Calculations on C on Al's site next to Ge on Al's site in α-Al2O3 (R-3c) (charge -1, spin 1/2, about C3 symmetry, nucleus: Al with 6 O at 1.84 to 2.00 Å, 4.4 Å from the atom with the most spin, mean of 3 alike) with DD-PBE0 on HSE06 geometries (remark: this charge is never the stable one) yield a quadrupole coupling eQVzz/h of ²⁷Al of 3.28 MHz and a net spin on the atom (in its Voronoi cell) of 0.002 electrons.
Calculations on the Zr<sub>Al</sub>-Si<sub>Al</sub> complex in w-AlN (charge 0, spin 1, about C1 symmetry, nucleus: Al with 4 N at 1.84 to 1.90 Å, 3.22 Å from the atom with the most spin) with DD-PBE0 on HSE06 geometries yield a quadrupole coupling eQVzz/h of ²⁷Al of -2.99 MHz and a net spin on the atom (in its Voronoi cell) of 0.015 electrons.